When Ir on As's site in monoclinic As2Se3 [P21/c] (on the 4e site with 3 Se neighbours at a mean 2.43 Å) is calculated with r2SCAN+rVV10, the minimum Ir–Se interatomic distance in charge state +1 is 2.36 angstrom, the Ir displacement from the ideal lattice site, charge state +1 is 0.66 angstrom, the minimum Ir–Se interatomic distance in charge state 0 is 2.46 angstrom, the Ir displacement from the ideal lattice site, charge state 0 is 0.70 angstrom, the minimum Ir–As interatomic distance in charge state -2 is 2.42 angstrom and the Ir displacement from the ideal lattice site, charge state -2 is 1.28 angstrom.